First-principles data

Q: What does DFT-r2SCAN give for triclinic Mg4InGa2 in P1?
A: The shortest Mg–Ga bond length is 2.71 Å, the nearest-neighbour spacing d(Ga–Ga) is 2.76 Å and the shortest Mg–In bond length is 2.85 Å.

Task: estimate the DFT-r2SCAN result for tetragonal Zr2TiZnC in P4/mmm.
Answer: shortest Ti–C bond length 2.09 Å, shortest Zr–C bond length 2.26 Å and shortest Zr–Zn bond length 3.07 Å

Task: estimate the DFT-r2SCAN result for rhombohedral CeMg2Ni9 in R-3m.
Answer: nearest-neighbour spacing d(Ni–Ni) 2.38 Å, shortest Ce–Ni bond length 2.78 Å and shortest Mg–Ni bond length 2.79 Å

Task: estimate the r2SCAN+U result for triclinic TiV3O8 in P1.
Answer: shortest V–O bond length 1.65 Å and shortest Ti–O bond length 1.73 Å

Q: What does DFT-r2SCAN give for rhombohedral TiVSe3 in R-3?
A: The shortest Ti–Se bond length is 2.53 Å and the shortest V–Se bond length is 2.58 Å.

Task: estimate the r2SCAN+rVV10 result for monoclinic C10H12MnN2O8S2 in P21/c.
Answer: shortest H–O bond length 0.98 Å, shortest H–C bond length 1.08 Å, shortest N–C bond length 1.34 Å, nearest-neighbour spacing d(C–C) 1.39 Å, shortest O–S bond length 1.46 Å and shortest Mn–O bond length 2.16 Å

Task: estimate the DFT-r2SCAN result for monoclinic KEuSiS4 in P21/m.
Answer: shortest Si–S bond length 2.10 Å, shortest Eu–S bond length 2.84 Å and shortest K–S bond length 3.27 Å

Q: What does r2SCAN+rVV10 give for monoclinic RbCeSiS4 in P21?
A: The shortest Si–S bond length is 2.10 Å, the shortest Ce–S bond length is 2.87 Å and the shortest Rb–S bond length is 3.35 Å.

Task: estimate the DFT-r2SCAN result for Sr2MgAu in Amm2.
Answer: shortest Mg–Au bond length 2.73 Å, shortest Sr–Mg bond length 3.40 Å and shortest Sr–Au bond length 3.46 Å

Task: estimate the r2SCAN+rVV10 result for RaSr5Te6 in C2/m.
Answer: shortest Sr–Te bond length 3.28 Å and shortest Ra–Te bond length 3.49 Å

Q: What does DFT-r2SCAN give for rhombohedral HfCo12B6 in R-3m?
A: The shortest Co–B bond length is 1.97 Å and the shortest Hf–B bond length is 2.94 Å.

Q: What does DFT-r2SCAN give for Y5Rh4Zn in P4/mmm?
A: The shortest Y–Rh bond length is 2.95 Å and the shortest Y–Zn bond length is 3.06 Å.

Q: What does DFT-r2SCAN give for tetragonal NbFePd14 in P4/mmm?
A: The shortest Fe–Pd bond length is 2.71 Å, the nearest-neighbour spacing d(Pd–Pd) is 2.71 Å and the shortest Nb–Pd bond length is 2.72 Å.

Q: What does DFT-r2SCAN give for Y2NiPd in P21/m?
A: The shortest Ni–Pd bond length is 2.72 Å, the shortest Y–Ni bond length is 2.92 Å and the shortest Y–Pd bond length is 2.92 Å.

Task: estimate the r2SCAN+U result for monoclinic Tl3UCl6 in P21/c.
Answer: shortest U–Cl bond length 2.77 Å and shortest Tl–Cl bond length 3.13 Å

Q: What does DFT-r2SCAN give for MgNiPdZn in F-43m?
A: The shortest Mg–Ni bond length is 2.61 Å, the shortest Mg–Pd bond length is 2.61 Å and the shortest Ni–Zn bond length is 2.61 Å.

Q: What does DFT-r2SCAN give for cubic Ni3Ga in Pm-3m?
A: The shortest Ni–Ga bond length is 2.50 Å and the nearest-neighbour spacing d(Ni–Ni) is 2.50 Å.

Q: What does DFT-r2SCAN give for triclinic RaPuO4(OH)·H2O in P-1?
A: The shortest O–H bond length is 0.97 Å, the shortest Pu–O bond length is 1.86 Å and the shortest Ra–O bond length is 2.73 Å.

Task: estimate the r2SCAN+U result for triclinic MnCr2VO6 in P1.
Answer: shortest V–O bond length 1.83 Å, shortest Cr–O bond length 1.95 Å and shortest Mn–O bond length 2.03 Å

Q: What does r2SCAN+rVV10 give for monoclinic Cu2MgTe3 in P21/m?
A: The nearest-neighbour spacing d(Cu–Cu) is 2.57 Å, the shortest Cu–Te bond length is 2.62 Å and the shortest Mg–Te bond length is 2.78 Å.

Task: estimate the DFT-r2SCAN result for orthorhombic Sr3Rh2Au2Ge4 in Immm.
Answer: nearest-neighbour spacing d(Ge–Ge) 2.46 Å, shortest Rh–Ge bond length 2.47 Å, shortest Au–Ge bond length 2.56 Å, shortest Sr–Au bond length 3.31 Å and shortest Sr–Ge bond length 3.31 Å

Q: What does DFT-r2SCAN give for hexagonal Fe3GaSi2 in P6/mmm?
A: The shortest Fe–Si bond length is 2.40 Å and the shortest Fe–Ga bond length is 2.46 Å.

Q: What does r2SCAN+rVV10 give for monoclinic RbNa3Ag2As2 in Pm?
A: The shortest Ag–As bond length is 2.53 Å, the shortest Na–As bond length is 3.01 Å, the nearest-neighbour spacing d(Na–Na) is 3.16 Å and the shortest Rb–As bond length is 3.29 Å.

Q: What does DFT-r2SCAN give for Sc4Pt2In in P63/mmc?
A: The shortest Sc–Pt bond length is 2.70 Å and the shortest Sc–In bond length is 2.76 Å.